Crystal, Symmetry, Case, Functional, Result
monoclinic KCu2Cl4F, P2_1/c, -, r²SCAN+rVV10, volume per atom 21.3 Å³/atom
Ba5Mo3Tc2O15, R-3m, "double counting: following, bands: r2scan, kelvin: 600", r²SCAN+DMFT at 600 K, "percentage of magnetic-ion-derived states at the poorer edge of the DMFT gap E_g, reported as 0 if E_g is zero or set by a wide band 0.00 %"
RbEuS2, R-3m, -, DFT (PBEsol), f-electron excitation energy to the unoccupied bands in the Hubbard-I approximation 7.8 eV
triclinic Lu2ZrO5, P-1, without spin polarization, r2SCAN meta-GGA, ΔE_f -3.79 eV per atom
triclinic Zr3Cu5, P-1, -, r2SCAN meta-GGA, ΔE_f -0.10 eV per atom
tetragonal Co3Rh4Be3, P4/mmm, -, DFT (PBEsol), ΔE_f -0.32 eV per atom
triclinic Te15O32F24, P1, -, HSE06 hybrid DFT, calculated E_g^dir 3.25 eV; volumetric mass density 4.53 g cm⁻³; energy relative to competing phases 2 meV atom⁻¹
rhombohedral Sr3La2As4, R3, -, r2SCAN meta-GGA, calculated E_g^dir 1.28 eV